- AlInCu₂S₂Se₂(100) surface (C2), 5.5 Å film: r²SCAN+SOC (remark: doubtful: it includes the strain energy of another functional's geometry) E_surf 0.85 J/m2
- YRh2Sn (I4/mmm), Ga substituting for Sn, 1 in 8: r²SCAN cell parameter a 4.492 Å, c-axis lattice parameter 7.066 Å, mean dopant-site bond length (CN = 14) 3.017 Å, relative change in volume per atom -0.968 %
- arsenic monoselenide (Fm3̄m): r²SCAN+rVV10 DOS within ~0.4 eV of EF 0.539 states/eV per atom
- intermetallic Pd₃Sn (I4/mmm), neutral tin-on-palladium antisite defect (site 2 of 2), 32-atom cell: HSE12s DOS within ~0.4 eV of EF 0.326 states/eV per atom
- InAsS₃, titanium atom occupying an arsenic lattice site in a sheet, 1 in 4: r²SCAN calculated maximum gap around the Fermi energy 0.583 eV, calculated E_gap (HOMO-LUMO) 0.411 eV
- YCuF₆ (yttrium copper fluoride) (R3̄), neutral oxygen at an interstitial site, 32-atom cell, from the pure elements: LDA (remark: doubtful: it includes the strain energy of another functional's geometry) formation energy 1.63 eV
- HfAuIn (F-43m), Ag substituting for Au, 1 in 16: r²SCAN cell parameter a 6.430 Å, mean dopant-site bond length (CN = 8) 2.781 Å, relative change in volume per atom 0.014 %
- LaPdZnGe₂ (lanthanum palladium zinc germanide) (I4̄m2): PBEsol ΔEf -0.76 eV per atom
- Sr₃InCrO₆ (strontium indium chromium oxide) (R3̄c), thallium atom occupying an indium lattice site, 1 in 4: r²SCAN+rVV10 (remark: not the ground state) total magnetic moment per cell 12 Bohr magnetons, largest single-site spin moment (m_max) 2.534 Bohr magnetons
- Al₃PdIrNiZr₃ (P6̄): LAK DOS within ~0.4 eV of EF 0.413 states/eV per atom, ΔH_mix relative to Zr₃Ir₂PdAl₃ (P6̄2m) and Zr₃Ni₂PdAl₃ (P6̄2m) -7.529 meV per atom
- Pt₂SSe₃, neutral platinum vacancy (next to 2 S and 4 Se) in a sheet, 24-atom cell: r²SCAN IP 5.47 eV
- Ga₂In₂PSb₃ (Amm2): LDA volume 28.5 A^3/atom
- intermetallic Cr₈Co(100) surface (I4/mmm), 8.4 Å film: r²SCAN (remark: doubtful) net spin moment 1.12 μ_B/atom
- KAuCl₂ (potassium gold chloride) (P6₃/mmc), (112̄0) facet, 9.9 Å film: MS1 (remark: doubtful: it includes the strain energy of another functional's geometry) E_surf 0.10 J/m2
- Sc₃AsTe(100) surface (P2₁/m), 12.8 Å film: HSE06 calculated E_gap 0.00 eV
- intermetallic V₂FePt₃(010) surface (Cmmm), 5.7 Å film: r²SCAN (remark: not the ground state) net spin moment 1.12 μ_B/atom